Relaxed structures from a DFT study of Al on Hf's site next to Ba on Hf's site in HfO2 (P21/c)

They can include metastable forms and reference structures, such as a clean host or a free molecule. Learned potentials proposed many of the starting structures, and made any amorphous part.

A periodic cell (AlBaHf46O96, charge -3), relaxed in HSE06:
144
Lattice="-4.2463 10.3485 -5.2284 4.2463 10.3485 5.2284 11.134 -5.1742 -5.2284" pbc="T T T"
Hf 7.685 7.443 -8.96
O 5.785 6.673 -8.304
O 6.67 4.05 -7.674
O 6.676 9.125 -7.733
O 7.916 6.504 -7.198
O 8.525 1.7 -7.061
O 3.344 6.918 -7.021
Hf 5.146 2.863 -6.764
Hf -0.041 7.942 -6.767
Hf 5.164 7.911 -6.781
Ba 9.922 7.706 -6.595
Hf 7.325 0.23 -6.311
Hf 2.213 5.403 -6.307
Hf 2.24 10.542 -6.308
Hf 7.318 10.603 -6.296
Al 7.455 5.131 -6.165
O 9.005 -0.901 -6.016
O 3.932 4.318 -6.028
O 9.065 4.262 -6.002
O -1.191 9.435 -6.045
O 3.945 9.444 -6.007
O 9.081 9.839 -6.008
O 10.933 -3.873 -5.418
O 0.659 11.665 -5.375
O 10.883 1.295 -5.349
O 5.754 1.362 -5.343
O 0.641 6.503 -5.34
O 5.727 6.48 -5.344
O 5.734 11.7 -5.329
O 10.905 11.736 -5.316
O 6.329 3.882 -5.145
O 11.123 6.273 -5.1
O 1.13 8.999 -5.103
O 6.281 9.009 -5.126
O 8.092 0.923 -4.461
O 8.118 6.035 -4.542
O -2.125 11.208 -4.472
O 2.949 6.03 -4.409
O 2.983 11.22 -4.441
O 8.006 11.241 -4.32
Hf 4.706 4.987 -4.178
Hf -0.426 10.107 -4.152
Hf 4.685 10.117 -4.154
Hf 9.783 -0.223 -4.135
Hf 9.824 4.935 -4.126
Hf 9.788 10.19 -4.133
Hf 9.758 15.35 -4.134
Hf 6.919 7.495 -3.775
Hf 6.898 2.376 -3.713
Hf 12.038 2.36 -3.698
Hf 1.777 7.539 -3.679
Hf 12.06 7.544 -3.677
Hf 1.764 12.719 -3.689
Hf 6.878 12.748 -3.671
Hf 12.038 12.761 -3.702
O -1.785 13.812 -3.628
O 3.529 3.436 -3.458
O 8.648 8.593 -3.493
O 8.49 -1.579 -3.371
O 8.598 3.462 -3.389
O -1.615 8.641 -3.398
O 3.492 8.632 -3.401
O 3.523 13.793 -3.421
O 8.608 13.83 -3.404
O 0.385 11.427 -2.786
O 5.342 1.247 -2.747
O 10.435 1.281 -2.741
O 0.213 6.398 -2.722
O 5.331 6.427 -2.736
O 10.432 6.45 -2.683
O 5.329 11.604 -2.721
O 10.456 11.664 -2.723
O 5.302 16.776 -2.727
O 0.775 14.314 -2.608
O 5.754 -1.26 -2.482
O 0.71 3.903 -2.501
O 5.82 3.924 -2.532
O 10.913 3.935 -2.498
O 0.708 9.002 -2.459
O 5.819 9.087 -2.517
O 5.804 14.289 -2.485
O 10.9 9.11 -2.445
O 7.639 6.864 -1.866
O 2.549 1.704 -1.836
O 7.644 1.696 -1.827
O 12.696 1.836 -1.772
O 2.531 6.878 -1.806
O 12.779 6.882 -1.807
O 2.559 12.054 -1.81
O 7.632 12.113 -1.772
O 2.497 17.185 -1.836
Hf -0.881 2.818 -1.529
Hf 4.252 2.798 -1.549
Hf 9.35 2.801 -1.528
Hf -0.886 7.961 -1.506
Hf 4.267 7.957 -1.532
Hf 9.347 7.973 -1.543
Hf 4.233 13.158 -1.518
Hf 1.363 0.21 -1.101
Hf 1.341 5.375 -1.081
Hf 6.447 5.381 -1.093
Hf 11.552 5.404 -1.084
Hf 1.411 10.53 -1.073
Hf 6.472 10.575 -1.11
Hf 1.26 15.677 -1.089
O 3.084 4.327 -0.866
O 8.162 4.293 -0.8
O 13.29 4.341 -0.805
O 3.096 9.444 -0.786
O 8.182 9.489 -0.831
O 3.036 14.642 -0.793
O 4.891 6.494 -0.114
O 9.951 6.527 -0.118
O 4.93 11.686 -0.127
O 0.163 3.836 0.076
O 5.367 3.814 0.064
O 10.473 3.852 0.112
O 0.251 8.938 0.12
O 5.4 9 0.106
O 10.465 9.033 0.136
O 5.358 14.2 0.118
O 0.232 19.394 0.124
O 0.327 14.285 0.279
O 7.197 6.043 0.78
O 12.204 6.019 0.789
O 2.074 6.06 0.799
O 7.196 11.196 0.806
O 2.263 11.314 0.786
O 2.104 16.459 0.782
Hf 3.755 4.871 1.11
Hf 8.911 4.965 1.084
Hf 3.843 10.132 1.094
Hf 8.904 10.124 1.093
Hf 3.776 15.324 1.077
Hf 5.987 7.505 1.536
Hf 11.131 7.57 1.546
Hf 6.041 12.73 1.515
O 7.718 8.61 1.797
O 2.613 8.662 1.815
O 2.63 13.843 1.849
O 4.381 6.435 2.515
O 4.493 11.603 2.489
O 4.937 9.078 2.734
Hf 3.336 7.997 3.716

A periodic cell (AlBaHf46O96, charge -3), relaxed in DD-r2SCAN (22% exact exchange):
144
Lattice="-4.2408 10.328 -5.2028 4.2408 10.328 5.2028 11.0645 -5.164 -5.2028" pbc="T T T"
Hf 7.62 7.43 -8.919
O 5.722 6.655 -8.263
O 6.636 9.106 -7.702
O 6.628 4.041 -7.643
O 7.825 6.502 -7.146
O 8.452 1.721 -7.006
O 3.298 6.925 -6.968
Hf 5.103 2.854 -6.729
Hf -0.054 7.925 -6.732
Hf 5.125 7.894 -6.744
Ba 9.832 7.69 -6.549
Hf 7.273 0.228 -6.28
Hf 2.186 5.39 -6.277
Hf 2.213 10.518 -6.277
Hf 7.269 10.58 -6.268
Al 7.408 5.108 -6.141
O 8.963 -0.876 -6.005
O 3.911 4.33 -6.016
O 9.023 4.276 -5.991
O -1.183 9.439 -6.033
O 3.926 9.445 -5.993
O 9.047 9.856 -6.003
O 10.861 -3.863 -5.389
O 10.813 1.298 -5.317
O 5.705 1.364 -5.31
O 0.62 6.494 -5.308
O 5.663 6.481 -5.3
O 0.638 11.644 -5.341
O 5.691 11.679 -5.299
O 10.836 11.721 -5.28
O 6.293 3.876 -5.127
O 11.053 6.265 -5.073
O 1.121 8.981 -5.082
O 6.251 8.992 -5.109
O 8.052 6.006 -4.508
O 8.03 0.905 -4.424
O 2.908 5.994 -4.367
O -2.139 11.167 -4.433
O 2.947 11.18 -4.402
O 7.941 11.189 -4.278
Hf 4.673 4.981 -4.154
Hf 9.729 -0.217 -4.115
Hf 9.766 4.929 -4.105
Hf -0.43 10.092 -4.129
Hf 4.656 10.1 -4.133
Hf 9.733 10.175 -4.111
Hf 9.701 15.322 -4.117
Hf 6.873 7.485 -3.755
Hf 6.854 2.376 -3.694
Hf 11.971 2.362 -3.678
Hf 1.761 7.527 -3.662
Hf 11.991 7.534 -3.659
Hf 1.744 12.697 -3.666
Hf 6.837 12.724 -3.656
Hf 11.968 12.743 -3.681
O -1.767 13.761 -3.633
O 3.521 3.407 -3.459
O 8.615 8.557 -3.5
O 8.452 -1.587 -3.369
O 8.563 3.436 -3.39
O -1.6 8.608 -3.399
O 3.485 8.594 -3.402
O 3.509 13.75 -3.419
O 8.576 13.777 -3.409
O 0.368 11.406 -2.764
O 5.305 1.242 -2.726
O 10.374 1.275 -2.721
O 0.201 6.386 -2.703
O 5.294 6.41 -2.711
O 10.37 6.434 -2.666
O 5.293 11.579 -2.704
O 10.394 11.636 -2.702
O 5.266 16.74 -2.709
O 0.768 14.287 -2.593
O 5.728 -1.254 -2.475
O 0.71 3.9 -2.494
O 5.794 3.918 -2.522
O 10.861 3.93 -2.492
O 0.707 8.989 -2.453
O 5.794 9.069 -2.511
O 5.779 14.262 -2.48
O 10.849 9.093 -2.438
O 2.52 1.722 -1.809
O 7.592 1.712 -1.801
O 2.503 6.885 -1.778
O 7.587 6.87 -1.842
O 12.699 6.891 -1.779
O 2.531 12.049 -1.783
O 2.471 17.172 -1.81
O 12.613 1.861 -1.742
O 7.579 12.11 -1.745
Hf -0.876 2.809 -1.524
Hf 4.231 2.79 -1.538
Hf 9.305 2.792 -1.52
Hf -0.878 7.943 -1.5
Hf 4.246 7.937 -1.522
Hf 9.302 7.956 -1.536
Hf 4.213 13.13 -1.511
Hf 1.355 0.207 -1.097
Hf 1.335 5.361 -1.075
Hf 6.413 5.368 -1.085
Hf 11.493 5.391 -1.08
Hf 1.4 10.508 -1.067
Hf 6.439 10.55 -1.106
Hf 1.252 15.645 -1.081
O 3.085 4.341 -0.879
O 8.136 4.304 -0.813
O 13.241 4.355 -0.821
O 3.098 9.447 -0.8
O 8.158 9.492 -0.846
O 3.035 14.633 -0.805
O 4.862 6.482 -0.103
O 9.9 6.519 -0.112
O 4.903 11.664 -0.122
O 0.172 3.827 0.073
O 5.35 3.806 0.063
O 10.431 3.841 0.105
O 0.262 8.923 0.115
O 5.387 8.979 0.099
O 10.424 9.015 0.13
O 5.342 14.17 0.111
O 0.241 19.356 0.116
O 0.335 14.256 0.273
O 2.055 6.027 0.816
O 7.155 6.013 0.793
O 12.133 5.984 0.803
O 7.152 11.154 0.819
O 2.245 11.272 0.803
O 2.088 16.411 0.799
Hf 3.746 4.865 1.108
Hf 8.876 4.958 1.08
Hf 3.836 10.115 1.088
Hf 8.869 10.108 1.088
Hf 3.766 15.298 1.073
Hf 5.965 7.494 1.53
Hf 11.084 7.558 1.539
Hf 6.019 12.708 1.506
O 2.625 8.623 1.788
O 7.703 8.576 1.771
O 2.639 13.797 1.823
O 4.365 6.422 2.511
O 4.476 11.58 2.48
O 4.931 9.063 2.716
Hf 3.335 7.978 3.7

A periodic cell (AlBaHf46O96, charge -3), relaxed in r2SCAN:
144
Lattice="-4.2421 10.3633 -5.2226 4.2421 10.3633 5.2226 11.0983 -5.1817 -5.2226" pbc="T T T"
Hf 7.653 7.449 -8.954
O 5.747 6.674 -8.292
O 6.653 4.059 -7.668
O 6.667 9.138 -7.73
O 7.864 6.524 -7.178
O 8.483 1.729 -7.03
O 3.319 6.949 -6.993
Hf 5.125 2.867 -6.754
Hf 5.151 7.922 -6.77
Hf -0.043 7.956 -6.756
Ba 9.871 7.721 -6.574
Hf 7.297 0.235 -6.306
Hf 2.199 5.414 -6.303
Hf 2.227 10.559 -6.302
Hf 7.293 10.619 -6.294
Al 7.428 5.131 -6.162
O -1.178 9.471 -6.058
O 8.991 -0.877 -6.032
O 3.927 4.345 -6.041
O 9.052 4.291 -6.014
O 3.944 9.477 -6.021
O 9.075 9.89 -6.024
O 10.891 -3.875 -5.41
O 0.645 11.686 -5.363
O 10.842 1.303 -5.339
O 5.722 1.368 -5.333
O 0.627 6.517 -5.33
O 5.693 6.492 -5.333
O 5.708 11.719 -5.321
O 10.866 11.761 -5.302
O 6.317 3.885 -5.143
O 11.088 6.285 -5.092
O 1.134 9.011 -5.1
O 6.275 9.018 -5.127
O 8.084 6.03 -4.524
O -2.133 11.206 -4.45
O 8.056 0.907 -4.437
O 2.926 6.017 -4.383
O 2.963 11.218 -4.416
O 7.966 11.227 -4.291
Hf 4.692 4.992 -4.169
Hf 9.76 -0.223 -4.129
Hf 9.8 4.942 -4.118
Hf -0.423 10.121 -4.144
Hf 4.674 10.13 -4.149
Hf 9.763 10.207 -4.124
Hf 9.73 15.37 -4.129
Hf 6.895 7.506 -3.771
Hf 6.874 2.378 -3.709
Hf 12.003 2.364 -3.693
Hf 1.769 7.549 -3.678
Hf 12.025 7.556 -3.673
Hf 1.753 12.737 -3.684
Hf 6.854 12.763 -3.672
Hf 12 12.782 -3.697
O -1.766 13.809 -3.647
O 3.532 3.42 -3.474
O 8.638 8.588 -3.514
O 8.477 -1.597 -3.389
O 8.586 3.448 -3.405
O -1.602 8.64 -3.411
O 3.496 8.624 -3.418
O 3.521 13.797 -3.435
O 8.597 13.824 -3.423
O 0.371 11.445 -2.777
O 5.318 1.246 -2.738
O 10.399 1.279 -2.734
O 0.202 6.407 -2.715
O 5.307 6.433 -2.729
O 10.394 6.457 -2.678
O 5.303 11.618 -2.717
O 10.418 11.677 -2.715
O 5.278 16.797 -2.721
O 0.778 14.336 -2.6
O 5.749 -1.258 -2.481
O 0.719 3.914 -2.501
O 5.814 3.933 -2.53
O 10.894 3.945 -2.498
O 0.716 9.02 -2.46
O 5.815 9.102 -2.519
O 5.799 14.312 -2.487
O 10.881 9.126 -2.445
O 2.531 1.728 -1.814
O 7.613 1.719 -1.805
O 2.514 6.908 -1.784
O 7.608 6.895 -1.846
O 12.732 6.916 -1.783
O 2.54 12.092 -1.787
O 7.599 12.15 -1.751
O 2.481 17.23 -1.814
O 12.647 1.867 -1.747
Hf -0.873 2.826 -1.527
Hf 4.245 2.804 -1.543
Hf 9.331 2.807 -1.524
Hf -0.877 7.977 -1.502
Hf 4.261 7.97 -1.528
Hf 9.327 7.989 -1.539
Hf 4.226 13.18 -1.515
Hf 1.358 0.213 -1.103
Hf 1.337 5.385 -1.081
Hf 6.428 5.391 -1.092
Hf 11.52 5.415 -1.085
Hf 1.406 10.548 -1.073
Hf 6.453 10.591 -1.112
Hf 1.254 15.702 -1.087
O 3.09 4.353 -0.883
O 8.174 9.524 -0.85
O 8.154 4.319 -0.819
O 13.27 4.371 -0.826
O 3.106 9.48 -0.806
O 3.041 14.685 -0.81
O 4.87 6.505 -0.108
O 9.917 6.543 -0.115
O 4.91 11.705 -0.124
O 0.175 3.841 0.075
O 5.366 3.82 0.065
O 10.457 3.854 0.107
O 0.268 8.953 0.118
O 5.403 9.009 0.101
O 10.45 9.045 0.133
O 5.357 14.218 0.114
O 0.244 19.423 0.121
O 0.34 14.305 0.277
O 2.06 6.048 0.82
O 7.171 6.033 0.799
O 12.158 6.003 0.809
O 7.168 11.193 0.824
O 2.253 11.311 0.81
O 2.093 16.468 0.805
Hf 3.754 4.877 1.113
Hf 8.896 4.97 1.085
Hf 3.844 10.144 1.095
Hf 8.888 10.138 1.094
Hf 3.775 15.346 1.079
Hf 5.974 7.514 1.534
Hf 11.103 7.58 1.542
Hf 6.028 12.747 1.51
O 7.716 8.604 1.776
O 2.627 8.653 1.793
O 2.643 13.843 1.827
O 4.367 6.442 2.519
O 4.48 11.619 2.489
O 4.942 9.094 2.729
Hf 3.338 8.011 3.716
